Crystal & Symmetry & Case & Theory & Remark & Result & expt. \\
\hline
CsScSSe & R3m & - & SCAN+rVV10 & - & directionally averaged hole effective mass (harmonic mean) 0.484 m0 & - \\
6H-SiC & - & +3.6% shear strain between [11-20] and [1-100] & GLLB-SC & - & directionally averaged hole effective mass (harmonic mean) 0.663 m0 & unstrained SiC (6H, P63mc): hole mass 1 m_e \\
Sr$_{3}$CaO$_{12}$ & C2 & +5.4% shear strain between [010] and [001] & GLLB-SC & - & directionally averaged hole effective mass (harmonic mean) 2.768 m0 & - \\
1:2 ordered perovskite Ba$_{3}$MgTa$_{2}$O$_{9}$ & - & at 9 GPa & MS2 & doubtful & directionally averaged hole effective mass (harmonic mean) 1.236 m0 & - \\
X2-Y$_{2}$SiO$_{5}$ & C2/c & +1.5% biaxial strain in the (010) plane, other dimensions held & r²SCAN & doubtful & directionally averaged hole effective mass (harmonic mean) 1.977 m0 & - \\
LiGaCl3Br & P1 & - & PBEsol & doubtful & directionally averaged hole effective mass (harmonic mean) 3.331 m0 & - \\
SrCuSeF & P4/nmm & - & r²SCAN & doubtful & directionally averaged hole effective mass (harmonic mean) 0.772 m0 & - \\
Ag2SiSeTe2 & Cmc21 & +0.8% biaxial strain in the (100) plane & r²SCAN & - & directionally averaged hole effective mass (harmonic mean) 0.599 m0; E$_{strained}$ − E$_{unstrained}$ 0.691 meV per atom; ⟨σ$_{∥}$⟩ (tension positive) 0.501 GPa & - \\
GaAl$_{6}$P$_{4}$As$_{3}$ & R3m & - & BEEF-vdW & - & directionally averaged hole effective mass (harmonic mean) 0.355 m0 & - \\
HfMo$_{2}$Se$_{8}$ & P$\bar{3}$m1 & - & LDA & doubtful: the gap is so narrow that the bands may be inverted & directionally averaged hole effective mass (harmonic mean) 0.457 m0 & - \\
AlBiTe & Pnma & - & PBEsol & - & directionally averaged hole effective mass (harmonic mean) 0.300 m0 & - \\
Li$_{3}$NbS$_{2}$Se$_{2}$ & Cmm2 & +1.6% biaxial strain in the (100) plane & r²SCAN & doubtful & directionally averaged hole effective mass (harmonic mean) 1.899 m0 & - \\
ZnTe & P6$_{4}$22 & - & r²SCAN & - & directionally averaged hole effective mass (harmonic mean) 0.196 m0 & ZnTe (F-43m): hole mass 0.68 m_e \\
KNaTa$_{2}$O$_{6}$ & Amm2 & - & r²SCAN & doubtful & directionally averaged hole effective mass (harmonic mean) 1.580 m0 & - \\
Mg$_{3}$Hg$_{2}$SeTe$_{4}$ & R3m & - & PBEsol & - & directionally averaged hole effective mass (harmonic mean) 0.142 m0 & - \\
Pb$_{3}$O$_{4}$ & Pbam & +1% uniaxial strain along [100] & r2SCAN+rVV10 & - & directionally averaged hole effective mass (harmonic mean) 0.475 m0; E$_{strained}$ − E$_{unstrained}$ 0.357 meV per atom; uniaxial tensile stress (negative in compression) 0.626 GPa & - \\
In$_{3}$AlP$_{3}$Sb & Pm & - & mBJ & - & directionally averaged hole effective mass (harmonic mean) 0.225 m0 & - \\
SO2Cl2 & Fdd2 & at 1 GPa & HLE17 & doubtful & directionally averaged hole effective mass (harmonic mean) 7.716 m0 & - \\
Mg$_{2}$SiS$_{4}$ & P$\bar{3}$m1 & - & SCAN+rVV10 & - & directionally averaged hole effective mass (harmonic mean) 2.222 m0 & - \\
Li$_{2}$TiBr$_{6}$ & P$\bar{3}$1m & on the lattice of Li2HfBr6 & TASK & - & directionally averaged hole effective mass (harmonic mean) 1.297 m0 & - \\
Cs$_{3}$Tl$_{2}$GaO$_{6}$ & C2/m & -0.75% biaxial strain in the (010) plane & r²SCAN & doubtful & directionally averaged hole effective mass (harmonic mean) 1.577 m0 & - \\
In$_{2}$Ga$_{4}$TeS$_{3}$Se$_{2}$ & Cm & +4.5% shear strain between [010] and [001] & r2SCAN+D3(BJ) & doubtful & directionally averaged hole effective mass (harmonic mean) 0.813 m0 & - \\
KNbO3 & P4mm & - & vdW-DF2 & doubtful & directionally averaged hole effective mass (harmonic mean) 1.647 m0 & - \\
Ba$_{2}$Sc$_{2}$O$_{5}$ & P4/mmm & at 3 GPa & PBEsol & doubtful & directionally averaged hole effective mass (harmonic mean) 1.093 m0 & - \\